monoclinic HfO2 (P21/c), C-for-O substitution, on the O site with 4 Hf neighbours at a mean 2.20 Å, net spin 0 μB at charge 0 and 1 μB at charge -1 by DD-r2SCAN + one-dimensional multiphonon theory with HSE06 coupling (remark: one charge is never the lowest (negative U); a lower electronic state was found; one vibration describes it poorly; from an extrapolated curve; near or past the s-wave limit, so it only shows fast capture; such values missed their lab check badly, and real capture can be far faster) -> direct multiphonon electron capture cross-section at 300 K, charge state 0 3e-14 cm²